First-principles data

rev-vdW-DF2 run on MoCl5(ads) → MoCl4(ads) + Cl(ads) on Mo3Si(110) (Si termination, H precoverage 14.8 nm⁻²), 1.35 nm² cell (remark: the layer rearranges into a higher form than its reference, and a lower one may exist; a lower path, on which other bonds change too, may exist) finished: Mo-Cl separation at the saddle point for the dissociating bond = 3.20 Å, imaginary frequency of the transition state (magnitude, rigid slab) = 43 cm-1, total net Bader charge of the adsorbed species in the TS geometry = -1.73 e, ZPE correction to E_a,fwd = -0.01 eV